BiNd₃Tl₄S₈ (R3̄m, #166)
functional: r2SCAN+rVV10
electron effective mass: 0.43 m_e

Sn₂Ca₅As₆ (Pbam, #55)
functional: r2SCAN+rVV10
electron effective mass: 0.20 m_e

cubic perovskite ZrSrO₃
functional: r²SCAN
electron effective mass: 0.55 m_e

K₂Fe(TeO₄)₂·2H₂O (P1̄, #2)
functional: r2SCAN+U
electron effective mass: 0.66 m_e

C₁₀H₅F₄MnO₂ (P1̄, #2)
functional: r2SCAN+rVV10
electron effective mass: 4.30 m_e

MnNaRb₂O₄ (P2₁/m, #11)
functional: r2SCAN+U
electron effective mass: 8.80 m_e

AgAuF6 (R-3)
functional: r²SCAN
electron effective mass: 1.30 m_e

Cu₂SrGeS₄ (Pmn2₁, #31)
functional: r²SCAN
electron effective mass: 0.25 m_e

CsBeF3 (Pnma)
functional: r²SCAN
electron effective mass: 0.53 m_e

PmKTe₄ (P4/nbm, #125)
functional: r2SCAN+rVV10
electron effective mass: 0.54 m_e

Ni₇Li₅O₁₂ (C2, #5)
functional: r2SCAN+U
electron effective mass: 2.70 m_e

LiGaCr4S8 (F-43m)
functional: r²SCAN
electron effective mass: 0.52 m_e

AlK₂Cl₄F (P4/mmm, #123)
functional: r2SCAN+rVV10
electron effective mass: 0.51 m_e

Cm₄Zr₃TiO₁₄ (R3̄m, #166)
functional: r²SCAN
electron effective mass: 1.60 m_e

NbSeI₃ (C2/c, #15)
functional: r2SCAN+rVV10
electron effective mass: 2.20 m_e

C₂₄H₁₆Au₂N₈Pt (P1̄, #2)
functional: r2SCAN+rVV10
electron effective mass: 1.70 m_e

Nd₃Sb₅O₁₂ (I4̄3m, #217)
functional: r²SCAN
electron effective mass: 4.30 m_e

Na2AmCl6 (P42/mnm)
functional: r2SCAN+rVV10
electron effective mass: 41.00 m_e

Cu₂Bi₅Rb₃S₁₀ (Pnnm, #58)
functional: r2SCAN+rVV10
electron effective mass: 0.49 m_e

C₁₈H₂₂I₂N₂O₇ (C2, #5)
functional: r2SCAN+rVV10
electron effective mass: 6.90 m_e

I₂Cl (C2, #5)
functional: r2SCAN+rVV10
electron effective mass: 1.10 m_e

Ruddlesden–Popper TiNdNaO₄ (P4/nmm, #129)
functional: r²SCAN
electron effective mass: 0.92 m_e

TmDy₃Na₄Se₈ (R3̄m, #166)
functional: r2SCAN+rVV10
electron effective mass: 0.54 m_e

URbI₂Br₈ (P1̄, #2)
functional: r2SCAN+rVV10
electron effective mass: 3.10 m_e

U₂ScTl₃Se₆ (C2/m, #12)
functional: r2SCAN+rVV10
electron effective mass: 1.20 m_e

IrRh₂K₃O₆ (C2/m, #12)
functional: r²SCAN
electron effective mass: 2.10 m_e

C19H16N2O (P-1)
functional: r2SCAN+rVV10
electron effective mass: 9.80 m_e

YNdI₆ (C2, #5)
functional: r2SCAN+rVV10
electron effective mass: 0.86 m_e

NaPH2 (C2/c)
functional: r²SCAN
electron effective mass: 0.52 m_e

GaAg₅Cl₈ (I4̄, #82)
functional: r2SCAN+rVV10
electron effective mass: 0.50 m_e

MnNa₆S₄ (P6₃mc, #186)
functional: r²SCAN
electron effective mass: 0.37 m_e

C6H18CaN2O7 (C2/c)
functional: r2SCAN+rVV10
electron effective mass: 5.40 m_e